Simulation summary

r²SCAN+U gives CuMn3O8 in R-3m a ρ of 4.50 g/cm³. r²SCAN predicts that Heusler Ni2MnIn (remark: elastically unstable) has a ρ of 8.71 g/cm³. r²SCAN predicts that CaTiF6 (calcium fluorotitanate) in C2/m, #12 has a ρ of 2.47 g/cm³. r²SCAN+U gives MgW4O12 in P-42m, #111 a ρ of 7.40 g/cm³. r²SCAN+rVV10 gives C4H6B12Cs2I12N2 in C2/m, #12 a ρ of 3.76 g/cm³. r²SCAN gives Ba2Pt3ZnSn4 in P-4m2, #115 a ρ of 9.52 g/cm³. As measured, CuSe (klockmannite, P63/mmc) has a density of 6.122 g/cm³ (298 K, X-ray density). r²SCAN gives CuSe in Cmcm a ρ of 6.02 g/cm³. r²SCAN gives In3Ga2Sn2 in C2/m, #12 a ρ of 6.86 g/cm³. r²SCAN predicts that TiV5Ru6 in Immm, #71 has a ρ of 9.26 g/cm³. r²SCAN gives HfCo4Pd in F-43m, #216 a ρ of 11.1 g/cm³. r²SCAN gives V2MnNiIr2Al2 in P-4m2 a ρ of 10.2 g/cm³. r²SCAN gives Mg2SnTa2O8 in C2/c a ρ of 6.71 g/cm³. r²SCAN predicts that La5CuS8 in I-4, #82 has a ρ of 5.13 g/cm³. r²SCAN gives AgWO4 in P2/c, #13 (remark: elastically unstable) a ρ of 7.82 g/cm³. r²SCAN+U predicts that BaLaFeNbO6 in I-4 has a ρ of 6.44 g/cm³. r²SCAN+U+rVV10 gives NiPd(NH3)4(C2O4)2·4H2O in I222 a ρ of 2.13 g/cm³. Experiment gives Sb2Se3 (orthorhombic, Pnma) a density of 5.81 g/cm³ (298 K). r²SCAN+rVV10 gives Sb2Se3 (antimony(III) selenide) in Fdd2, #43 a ρ of 5.61 g/cm³. r²SCAN predicts that UFe2B6 in Immm, #71 has a ρ of 8.65 g/cm³. r²SCAN+U gives CsFe2F6 in C2/m, #12 a ρ of 4.12 g/cm³. r²SCAN gives ZnGa8Al6 in P-3, #147 a ρ of 4.82 g/cm³. r²SCAN gives CsMgPO4 (caesium magnesium phosphate) in Pnma, #62 a ρ of 3.49 g/cm³. r²SCAN+rVV10 gives CuIn6Sb2 in P-62m, #189 (remark: elastically unstable) a ρ of 7.33 g/cm³. r²SCAN+rVV10 gives LaAg5Te4 in Immm, #71 (remark: elastically unstable) a ρ of 7.14 g/cm³. r²SCAN+rVV10 gives Sr8As2P3 in Cmmm, #65 a ρ of 3.82 g/cm³.